single V atom on freestanding pristine monolayer 1T-HfS2 by rev-vdW-DF2 on r2SCAN+rVV10 geometries (remark: the same calculation in r2SCAN+rVV10 missed its lab check; the saddle is unconfirmed; an electronic state is unsure; may not be converged) => energy at the penetration transition state, referenced to the free atom -1.31 eV
rhombohedral lanthanum aluminate, Si incorporated on the Al sublattice (SiAl), in its lowest form at each charge by DD-r2SCAN (remark: rough, as the host's stress is far from linear; not checked against measurements) => lowest of the three principal elastic dipole components, charge +1, Fermi level pinned to the VBM (positive = lattice dilation) -6.2 eV, intermediate principal component of the defect elastic dipole in charge state +1, Fermi energy at the valence-band maximum, positive for a defect that expands the host -6.2 eV, largest elastic dipole eigenvalue at charge +1, Fermi energy at the valence-band maximum (positive if the lattice expands) -5.3 eV
freestanding (011)-oriented HfO2 thin film 8 cation layers thick, cut from the ferroelectric orthorhombic Pca2_1 phase, polar axis c, with 3 × (O replaced by NH) on each face per 37 Å² cell by r2SCAN+rVV10 (remark: not checked against measurements) => average bond length d_avg in cation layer 1 counted from the face on the positive side of the polarization 2.143 angstrom, average bond length d_avg in cation layer 2 counted from the face on the positive side of the polarization 2.155 angstrom, average bond length d_avg in cation layer 3 counted from the face on the positive side of the polarization 2.158 angstrom, average bond length d_avg in cation layer 4 counted from the face on the positive side of the polarization 2.114 angstrom, average bond length d_avg in cation layer 5 counted from the face on the positive side of the polarization 2.119 angstrom, average bond length d_avg in cation layer 6 counted from the face on the positive side of the polarization 2.124 angstrom
α-tungsten monoboride, r2SCAN structure by r2SCAN meta-GGA => areal ballistic conductance for transport normal to the (001) plane 0.567 ×10¹⁵ S/m², areal ballistic conductance for transport normal to the (100) plane 0.780 ×10¹⁵ S/m², areal ballistic conductance for transport normal to the (110) plane 0.753 ×10¹⁵ S/m², areal ballistic conductance for transport normal to the (101) plane 0.776 ×10¹⁵ S/m², areal ballistic conductance for transport normal to the (111) plane 0.751 ×10¹⁵ S/m²
bare TiN(100), surface Ti atom (bonded to 5 N, and to O of the adsorbate; 0.1 Å below the adsorbate-free surface's top heavy atom) beside intact adsorbed BuOH, coverage 0.86 per nm² by r2SCAN ΔSCF on r2SCAN+rVV10 geometries (remark: its lab check passed, but had no case like this; its calibration, in a metal, may not carry over) => Ti 2p3/2 core-level binding energy relative to E_F (calibrated against one experimental peak) 454.88 eV
amorphous InGaZnO4 of low density (5.24 g/cm³), Ga atom (bonded to 4 O; 3.79 Å from the defect) at interstitial H (charge -1; as a hydroxyl; nearest metals Zn at 2.5 Å, In at 2.7 Å, In at 2.7 Å, Zn at 3.1 Å and In at 3.3 Å) by HSE06 on r2SCAN geometries (remark: such values missed their lab check; a learned potential made the glass; it may ionize in a larger cell; metals trap two of the electrons, and in HSE06 such forms are almost never as stable as charge +1; includes a lasting rearrangement of the glass) => gallium-71 quadrupolar coupling C_Q 20.9 MHz
a-InZnO (In:Zn = 1:1), O atom (bonded to 4 In; 3.81 Å from the defect) at interstitial H (charge +1; as a hydroxyl; nearest metals In at 2.6 Å, Zn at 2.6 Å, In at 2.7 Å, In at 2.9 Å and In at 3.0 Å) by LAK on r2SCAN geometries (remark: such values missed their lab check; a learned potential made the glass; includes a lasting rearrangement of the glass) => NQCC C_Q for ¹⁷O 2.35 MHz
Al2Y [Fd-3m, #227], O interstitial defect (O_{i}) by r2SCAN meta-GGA => relaxation volume in a 192-site supercell 7.5 Å3, separation between the defect atom and its nearest Al neighbour 1.84 angstrom, Bader charge of the O defect atom -1.75 e